First-principles data

HfZrN2 in Pmmn; PBEsol; volume 11.6 Å³ per atom